| crystal | system | theory | remark | result |
|---|---|---|---|---|
| thermal ALD of Al3Ti on Al-terminated Al3Ti(110) from Ti(N(CH3)2)4, then AlH3(N(CH3)3) | doses: 10 Pa for 2 s then 100 Pa for 10 s, with 5 s purges | a mean-field microkinetic model on rev-vdW-DF2 (worse than guessing on published processes) | this model missed its lab check; the model has no sink for the precursor's carbon, so any that stays limits growth; some by-products' volatility is assumed; saturation is unsure, as dense layers rebuild the surface; no growth of Al3Ti, with solid AlN favoured; that may be false, as this functional puts deposition too far uphill; the co-reactant alone keeps depositing its own metal; not yet steady; a gap in growth may be false, as a full layer can jam in the model | net GPC (Al, 200 °C) 0.00 atoms/nm²; net GPC (Ti, 200 °C) 0.00 atoms/nm² |
| thermal ALD of CoAl on Al/Co-terminated CoAl(110) from Co(EtCp)2, then AlH(CH3)2 | doses: 10 Pa for 2 s then 100 Pa for 10 s, with 5 s purges | a mean-field microkinetic model on optB88-vdW//rev-vdW-DF2 (worse than guessing on published processes) | this model missed its lab check; the model has no sink for the precursor's carbon, so any that stays limits growth; no growth of CoAl, with solid C favoured; that may be false, as this functional puts deposition too far uphill; not yet steady | net GPC (Al, 300 °C) 0.00 atoms/nm²; net GPC (Co, 300 °C) 0.00 atoms/nm² |